## CdGd2Sb4 [P-4m2, No. 115]
DFT (r2SCAN) results
shear modulus: 32 GPa
Young's modulus (Y): 82 GPa

## NbNaTeO6 [R3, No. 146]
hybrid DFT (HSE06) results
calculated E_gap: 3.7 eV

## CoFe3Sc2 [P63/mmc, No. 194]
DFT (r2SCAN) results
calculated E_gap: 0.0 eV

## SnMgLi2 [Fm-3m, No. 225]
DFT (r2SCAN) results
V/N: 18 Å³ per atom

## Fe2OF4·4H2O [C2/m, No. 12], double counting: following, kelvin: 600
PBEsol+DMFT at 600 K, paramagnetic results
calculated paramagnetic-phase band gap from dynamical mean-field theory: 4.6 eV
max. long-lived local moment mz (DMFT, PM phase): 4.8 μ_B
largest DMFT instantaneous local moment m_inst along the spin quantisation axis: 4.78 μ_B

## CuPdHf2 [Amm2, No. 38]
DFT-PBE results
magnetic moment per atom: 0.0 μ_B/atom

## MoTi3B2 [Amm2, No. 38]
DFT (r2SCAN) results
mass per unit volume: 5.82 g/cm³
cohesive energy per atom: 5.91 eV/atom
density of states at the Fermi level: 0.79 per eV per atom

## antifluorite lithium selenide
DFT (r2SCAN) results
energy required to release solid Se: 4.29 eV/atom
weight loss as selenium in the first decomposition step: 85.1 %

## LiRbSb2O6 [P63/mcm, No. 193]
r2SCAN+rVV10 results
bulk modulus: 60 GPa

## NaSbBr6 [R3, No. 146]
r2SCAN+rVV10 results
magnetic moment per atom: 0.0 μ_B/atom

## Fe2ScF9 [P-3m1]
r2SCAN+U results
magnetic moment per atom: 0.0 μ_B/atom

## IrFe3Y4Si4 [P-4m2, No. 115]
DFT (r2SCAN) results
maximum atomic magnetic moment μ_max: 2.45 μ_B
magnetization: 0.00 T
Fermi-level spin polarization magnitude: 0.0 %
FM stabilisation energy against the most favourable competing order: -26 meV per magnetic atom

## VNbCs2Br6 [P-3m1, No. 164]
r2SCAN+rVV10 results
heat of formation: -1.5 eV/atom

## HgAuAgP2 [Cmcm, No. 63]
r2SCAN+rVV10 results
mass per unit volume: 8.98 g/cm³
cohesive energy per atom: 3.06 eV/atom
density of states at the Fermi level: 0.004 per eV per atom

## LiTaN2 [P63/mmc], no spin
DFT (r2SCAN) results
V/N: 10 Å³ per atom

## MnBe2O3 [Cc, No. 9], double counting: following, kelvin: 600
PBEsol+DMFT at 600 K results
DMFT magnetic-ion character of the band-edge states (lesser of the two edge values, 0 if there is no gap or a broad band defines it): 66 %